Simulation summary

ordered Sn0.5Ge0.5Se0.5Te0.5 [No. 99] | PBEsol | mean atomic volume: 27.0 Å³/atom